At the r2SCAN meta-GGA level, the (0001) lithium zinc phosphide surface (space group P63/mmc) shows a surface energy γ of 0.34 J/m^2.
At the r2SCAN meta-GGA level, the (110) intermetallic Ta4Mn5CoAl2 surface (space group C2/m) shows a surface energy γ of 2.62 J/m^2.
According to r2SCAN+rVV10, the (114) face of rubidium thallium bromide (RbTlBr4) (space group I41/a) has a surface energy γ of 0.18 J/m^2.
At the r2SCAN+rVV10 level, the (110) surface of CaMg2Se3 (space group I4/mmm) shows a surface energy γ of 0.47 J/m^2.